Simulation summary

bond cleavage in (CH3)2NNH2* yielding CH3N(CH3)NH* + H* on ε-TaN(10-11) terminated by N atoms by rev-vdW-DF2 → N-H bond length in the transition state (breaking bond) 1.35 Å, imaginary frequency of the transition state (magnitude, rigid slab) 1113 cm⁻¹, Bader charge on the adsorbate in the transition state (net) -0.03 e, E_ZPE(TS) − E_ZPE(IS) -0.17 eV
formation of CN* and H* from CNH* on the Mo/N-terminated β-Mo2N(001) slab by rev-vdW-DF2 → N-H bond length in the transition state (breaking bond) 1.50 Å, imaginary frequency of the transition state (magnitude, rigid slab) 1130 cm⁻¹, Bader charge on the adsorbate in the transition state (net) -1.20 e, E_ZPE(TS) − E_ZPE(IS) -0.16 eV